formula  space group  theory  result
triclinic C4H2S4  P1  rev-vdW-DF2  ΔE_f 0.21 eV atom⁻¹
monoclinic CsVTe2  C2/m  r2SCAN+rVV10  V/N 38.2 Å3/atom